DFT results

Cs2AgAuTiS4 (C222), at 1 GPa / PBEsol / volume per atom 25.6 Å³ per atom
Hg5Zn2Te7 (#119) / PBEsol / polycrystalline shear modulus in the Voigt-Reuss-Hill approximation 15.95 GPa / Hill Young's modulus EH 42.69 GPa / elastic tensor component C11 69.38 GPa / elastic tensor component C12 25.18 GPa / elastic tensor component C13 37.62 GPa / elastic tensor component C33 56.17 GPa
NaRhCl6 (#148) / PBEsol / volume per atom 22.5 Å³ per atom
TiPt2Ga (#194) / PBEsol / elastic tensor component C33 336.3 GPa / elastic tensor component C44 34.27 GPa / Voigt-Reuss-Hill Poisson ratio ν_VRH 0.368 / speed of sound (longitudinal, polycrystalline) 4.583 km/s / speed of sound (shear waves, polycrystal) 2.096 km/s / Debye temperature from elastic constants 280.5 K
KGaGeSe2S2 (C2) / PBEsol / volume per atom 27.3 Å³ per atom
alpha-zinc pyrovanadate, +1.5% shear deformation between [010] and [100] / r²SCAN+D3(BJ) / mean high-frequency relative permittivity 4.149 / direction-averaged n(0) 2.037
SiAsH (R3m) / r²SCAN+D3(BJ) / volume per atom 19.1 Å³ per atom
B3P2Sb (#44), +2.4% strain applied along the [100] axis / PBEsol / E_strain 7.016 meV/atom / uniaxial stress σ (positive in tension) 6.906 GPa